Computed values

crystal; space group; system; method; remark; result
Mg2InSbN4; Pmn21; holes in the valence band; r2SCAN + spin-orbit coupling; -; "Seebeck coefficient α for a doping density of 1e+18/cm³ at 600 K 741 μV/K; Seebeck coefficient α for a doping density of 1e+19/cm³ at 600 K 544 μV/K; Seebeck coefficient α for a doping density of 1e+20/cm³ at 600 K 350 μV/K; Seebeck coefficient α for a doping density of 1e+21/cm³ at 600 K 181 μV/K"
CdBeSe2; Cm; holes in the valence band; HSE06 + spin-orbit coupling; -; "Seebeck coefficient α for a doping density of 1e+18/cm³ at 600 K 564 μV/K; Seebeck coefficient α for a doping density of 1e+19/cm³ at 600 K 368 μV/K; Seebeck coefficient α for a doping density of 1e+20/cm³ at 600 K 189 μV/K; Seebeck coefficient α for a doping density of 1e+21/cm³ at 600 K 68 μV/K"
CuScW2O8; P-1; holes in the valence band; HSE06 + spin-orbit coupling; -; "Seebeck coefficient α for a doping density of 1e+18/cm³ at 600 K 732 μV/K; Seebeck coefficient α for a doping density of 1e+19/cm³ at 600 K 533 μV/K; Seebeck coefficient α for a doping density of 1e+20/cm³ at 600 K 337 μV/K; Seebeck coefficient α for a doping density of 1e+21/cm³ at 600 K 155 μV/K"
CsCuO; Cmcm; CB electrons; HSE06 + spin-orbit coupling; -; "Seebeck coefficient α for a doping density of 1e+18/cm³ at 600 K -645 μV/K; Seebeck coefficient α for a doping density of 1e+19/cm³ at 600 K -447 μV/K; Seebeck coefficient α for a doping density of 1e+20/cm³ at 600 K -253 μV/K; Seebeck coefficient α for a doping density of 1e+21/cm³ at 600 K -84 μV/K"
KHC3O2; P21/c; holes; r2SCAN + spin-orbit coupling; The holes are so heavy that they may hop rather than move in bands, which the calculation assumes; "Seebeck coefficient α for a doping density of 1e+18/cm³ at 600 K 820 μV/K; Seebeck coefficient α for a doping density of 1e+19/cm³ at 600 K 622 μV/K; Seebeck coefficient α for a doping density of 1e+20/cm³ at 600 K 423 μV/K; Seebeck coefficient α for a doping density of 1e+21/cm³ at 600 K 218 μV/K"
PtTiO4; I41md; holes in the valence band; HSE06 + spin-orbit coupling; -; "Seebeck coefficient α for a doping density of 1e+18/cm³ at 600 K 731 μV/K; Seebeck coefficient α for a doping density of 1e+19/cm³ at 600 K 533 μV/K; Seebeck coefficient α for a doping density of 1e+20/cm³ at 600 K 336 μV/K; Seebeck coefficient α for a doping density of 1e+21/cm³ at 600 K 152 μV/K"
MgB4; Pnma; electrons; HSE06 + spin-orbit coupling; -; "Seebeck coefficient α for a doping density of 1e+18/cm³ at 600 K -633 μV/K; Seebeck coefficient α for a doping density of 1e+19/cm³ at 600 K -452 μV/K; Seebeck coefficient α for a doping density of 1e+20/cm³ at 600 K -257 μV/K; Seebeck coefficient α for a doping density of 1e+21/cm³ at 600 K -86 μV/K"
CdSiSb2; I-42d; holes; r2SCAN + spin-orbit coupling; The undoped crystal's own electrons and holes change the coefficient by 10 μV/K or more up to 10¹⁹ per cm³ at 900 K, and the second set's often at heavier doping and lower temperature too. Those values hang on the gap, and on giving electrons and holes the same relaxation time. r2SCAN usually makes a gap too narrow. HSE06 gives these bands a gap of 0.84 eV; "Seebeck coefficient α for a doping density of 1e+18/cm³ at 600 K 458 μV/K; Seebeck coefficient α for a doping density of 1e+19/cm³ at 600 K 279 μV/K; Seebeck coefficient α for a doping density of 1e+20/cm³ at 600 K 140 μV/K; Seebeck coefficient α for a doping density of 1e+21/cm³ at 600 K 58 μV/K"
CuInTeS; Cc; CB electrons; r2SCAN + spin-orbit coupling; The undoped crystal's own electrons and holes change the coefficient by 10 μV/K or more up to 10¹⁸ per cm³ at 600 K and up to 10¹⁸ at 900 K, and the second set's often at heavier doping and lower temperature too. Those values hang on the gap, and on giving electrons and holes the same relaxation time. r2SCAN usually makes a gap too narrow. HSE06 gives these bands a gap of 1.00 eV; "Seebeck coefficient α for a doping density of 1e+18/cm³ at 600 K -277 μV/K; Seebeck coefficient α for a doping density of 1e+19/cm³ at 600 K -126 μV/K; Seebeck coefficient α for a doping density of 1e+20/cm³ at 600 K -68 μV/K"
C40 CrSi2; P6222; holes; r2SCAN + spin-orbit coupling; The undoped crystal's own electrons and holes change the coefficient by 10 μV/K or more up to 10¹⁹ per cm³ at 600 K and up to 10²⁰ at 900 K, and the second set's often at heavier doping and lower temperature too. Those values hang on the gap, and on giving electrons and holes the same relaxation time. HSE06 gives these bands a gap of 1.37 eV; "Seebeck coefficient α for a doping density of 1e+18/cm³ at 600 K 248 μV/K; Seebeck coefficient α for a doping density of 1e+19/cm³ at 600 K 500 μV/K; Seebeck coefficient α for a doping density of 1e+20/cm³ at 600 K 327 μV/K; Seebeck coefficient α for a doping density of 1e+21/cm³ at 600 K 159 μV/K"
orthorhombic LaGaO3; Pnma; holes; r2SCAN + spin-orbit coupling; -; "Seebeck coefficient α for a doping density of 1e+18/cm³ at 600 K 839 μV/K; Seebeck coefficient α for a doping density of 1e+19/cm³ at 600 K 641 μV/K; Seebeck coefficient α for a doping density of 1e+20/cm³ at 600 K 443 μV/K; Seebeck coefficient α for a doping density of 1e+21/cm³ at 600 K 246 μV/K"
silver sulfocyanide; C2/c; holes in the valence band; r2SCAN + spin-orbit coupling; -; "Seebeck coefficient α for a doping density of 1e+18/cm³ at 600 K 662 μV/K; Seebeck coefficient α for a doping density of 1e+19/cm³ at 600 K 464 μV/K; Seebeck coefficient α for a doping density of 1e+20/cm³ at 600 K 269 μV/K; Seebeck coefficient α for a doping density of 1e+21/cm³ at 600 K 101 μV/K"
Ba4PtO6; R-3c; holes; r2SCAN + spin-orbit coupling; -; "Seebeck coefficient α for a doping density of 1e+18/cm³ at 600 K 714 μV/K; Seebeck coefficient α for a doping density of 1e+19/cm³ at 600 K 516 μV/K; Seebeck coefficient α for a doping density of 1e+20/cm³ at 600 K 320 μV/K; Seebeck coefficient α for a doping density of 1e+21/cm³ at 600 K 135 μV/K"
Ba3P3N7; P2/c; CB electrons; HSE06 + spin-orbit coupling; -; "Seebeck coefficient α for a doping density of 1e+18/cm³ at 600 K -721 μV/K; Seebeck coefficient α for a doping density of 1e+19/cm³ at 600 K -523 μV/K; Seebeck coefficient α for a doping density of 1e+20/cm³ at 600 K -325 μV/K; Seebeck coefficient α for a doping density of 1e+21/cm³ at 600 K -130 μV/K"
cubic aluminium trifluoride; -; CB electrons; HSE06 + spin-orbit coupling; -; "Seebeck coefficient α for a doping density of 1e+18/cm³ at 600 K -508 μV/K; Seebeck coefficient α for a doping density of 1e+19/cm³ at 600 K -312 μV/K; Seebeck coefficient α for a doping density of 1e+20/cm³ at 600 K -134 μV/K"
Ag3SbSe2S2; C2; CB electrons; HSE06 + spin-orbit coupling; -; "Seebeck coefficient α for a doping density of 1e+18/cm³ at 600 K -385 μV/K; Seebeck coefficient α for a doping density of 1e+19/cm³ at 600 K -198 μV/K; Seebeck coefficient α for a doping density of 1e+20/cm³ at 600 K -69 μV/K"